{"compound": "In-Ga-O in the amorphous phase (In:Ga at. ratio 1:1)", "system": "O atom (bonded to 2 In and 1 Ga; 2.91 Å from the defect) at an O vacancy holding one H (charge +1; as H on metal; the missing O was bonded to 3 In and 1 Ga; nearest metals Ga at 1.9 Å, In at 2.2 Å, In at 2.5 Å, In at 2.8 Å and In at 3.2 Å)", "method": "r2SCAN meta-GGA", "remark": "not checked against measurements; a learned potential made the glass; without the cell's charged background, about 0.2 eV higher per unit of positive charge; with the core hole its sign may differ", "initial-state O 1s binding-energy shift (relative to its element's mean in the defect-free film) [eV]": -0.03, "initial-state O 1s binding-energy shift (relative to the same atom without the defect) [eV]": 0.14}
{"compound": "amorphous In-Ga-Zn-O (In:Ga:Zn = 2:3:1)", "system": "O atom (of a hydroxyl; neighbours Ga at 2.01 Å (which has 5 O), Zn at 2.05 Å (5 O), Ga at 2.14 Å (5 O); H at 1.000 Å; 1.0 Å from the defect) at interstitial H (charge -1; as a hydroxyl; nearest metals Zn at 2.5 Å, Ga at 2.5 Å, Ga at 2.6 Å, Ga at 2.8 Å and Ga at 3.2 Å)", "method": "r2SCAN meta-GGA", "remark": "not checked against measurements; a learned potential made the glass; metals trap two of the electrons, and in HSE06 such forms are almost never as stable as charge +1; without the cell's charged background, about 0.2 eV higher per unit of positive charge; with the core hole its sign may differ", "initial-state O 1s binding-energy shift (relative to its element's mean in the defect-free film) [eV]": 0.77, "initial-state O 1s binding-energy shift (relative to the same atom without the defect) [eV]": 1.19}
{"compound": "amorphous In-Ga-Zn-O (In:Ga:Zn = 1:4:1)", "system": "O atom (bonded to 1 In and 2 Ga; 3.65 Å from the defect) at interstitial H (charge -1; as a hydroxyl; nearest metals Ga at 2.4 Å, Zn at 2.6 Å, In at 2.8 Å, In at 2.9 Å and Ga at 3.2 Å)", "method": "r2SCAN meta-GGA", "remark": "not checked against measurements; a learned potential made the glass; metals trap two of the electrons, and in HSE06 such forms are almost never as stable as charge +1; without the cell's charged background, about 0.2 eV higher per unit of positive charge; with the core hole its sign may differ", "initial-state O 1s binding-energy shift (relative to its element's mean in the defect-free film) [eV]": -0.42, "initial-state O 1s binding-energy shift (relative to the same atom without the defect) [eV]": 0.12}
{"compound": "In-Zn-O in the amorphous phase (In:Zn at. ratio 1:2)", "system": "O atom (bonded to 2 In and 2 Zn; 3.05 Å from the defect) at interstitial H (charge -1; as H on metal; nearest metals Zn at 1.6 Å, Zn at 1.8 Å, Zn at 2.3 Å, Zn at 3.1 Å and In at 3.3 Å)", "method": "r2SCAN meta-GGA", "remark": "not checked against measurements; a learned potential made the glass; usually not the lowest form at this charge; includes a lasting rearrangement of the glass; without the cell's charged background, about 0.2 eV higher per unit of positive charge; with the core hole its sign may differ", "initial-state O 1s binding-energy shift (relative to its element's mean in the defect-free film) [eV]": -0.11, "initial-state O 1s binding-energy shift (relative to the same atom without the defect) [eV]": -0.15}
{"compound": "amorphous In-Ga-Zn-O (In:Ga:Zn = 2:1:2)", "system": "O atom (bonded to 1 In and 2 Zn; 3.54 Å from the defect) at an O vacancy holding two H (charge +2; as one H on metal and a hydroxyl; the missing O was bonded to 2 In and 2 Zn; nearest metals In at 2.2 Å, In at 2.6 Å, Zn at 2.7 Å, Zn at 3.0 Å and In at 3.8 Å)", "method": "r2SCAN meta-GGA", "remark": "not checked against measurements; a learned potential made the glass; the structure isn't a minimum in HSE06; without the cell's charged background, about 0.2 eV higher per unit of positive charge; with the core hole its sign may differ", "initial-state O 1s binding-energy shift (relative to its element's mean in the defect-free film) [eV]": -0.19, "initial-state O 1s binding-energy shift (relative to the same atom without the defect) [eV]": -0.09}
{"compound": "a-InGaZnO4 (cooling rate 3 K/ps)", "system": "O atom (neighbours Ga at 1.87 Å (which has 5 O), Zn at 2.05 Å (4 O), In at 2.14 Å (6 O), Zn at 2.17 Å (5 O); 3.65 Å from the defect) at interstitial H (charge -1; as H on metal; nearest metals In at 1.9 Å, Zn at 1.9 Å, Zn at 2.5 Å, In at 3.2 Å and In at 3.3 Å)", "method": "r2SCAN meta-GGA", "remark": "not checked against measurements; a learned potential made the glass; usually not the lowest form at this charge; includes a lasting rearrangement of the glass; without the cell's charged background, about 0.2 eV higher per unit of positive charge; with the core hole its sign may differ", "initial-state O 1s binding-energy shift (relative to its element's mean in the defect-free film) [eV]": -0.88, "initial-state O 1s binding-energy shift (relative to the same atom without the defect) [eV]": -0.46}
{"compound": "In-Zn-O in the amorphous phase (In:Zn at. ratio 1:5)", "system": "O atom (bonded to 1 In and 3 Zn; 2.51 Å from the defect) at an O vacancy holding two H (charge +2; as one H on metal and a hydroxyl; the missing O was bonded to 1 In and 3 Zn; nearest metals Zn at 1.9 Å, Zn at 2.2 Å, In at 2.3 Å, Zn at 2.8 Å and Zn at 3.1 Å)", "method": "r2SCAN meta-GGA", "remark": "not checked against measurements; a learned potential made the glass; without the cell's charged background, about 0.2 eV higher per unit of positive charge; with the core hole its sign may differ", "initial-state O 1s binding-energy shift (relative to its element's mean in the defect-free film) [eV]": 0.35, "initial-state O 1s binding-energy shift (relative to the same atom without the defect) [eV]": 0.28}
{"compound": "amorphous In-Ga-Zn-O (In:Ga:Zn = 3:2:1)", "system": "O atom (bonded to 1 In, 1 Ga and 1 Zn; 2.85 Å from the defect) at an O vacancy holding two H (charge +2; as one H on metal and a hydroxyl; the missing O was bonded to 2 In, 1 Ga and 1 Zn; nearest metals Ga at 1.9 Å, Zn at 2.4 Å, In at 2.7 Å, In at 3.0 Å and In at 3.7 Å)", "method": "r2SCAN meta-GGA", "remark": "not checked against measurements; a learned potential made the glass; without the cell's charged background, about 0.2 eV higher per unit of positive charge; with the core hole its sign may differ", "initial-state O 1s binding-energy shift (relative to its element's mean in the defect-free film) [eV]": -0.06, "initial-state O 1s binding-energy shift (relative to the same atom without the defect) [eV]": 0.06}